Formula & Case & Method & Remark & gas-referenced peak energy of the proposed pathway relative to that on the bare surface [eV] \\
\hline
the reaction Co(CO)3(NO)* → Co(CO)3* + NO* on Al/Co-terminated CoAl(110) precovered with 17.6 Co per nm² & 0.91 nm² cell & rev-vdW-DF2 & this method missed its lab check on clean surfaces' barriers; no saddle was found on the path; the clean surface's value is doubtful & -0.59 \\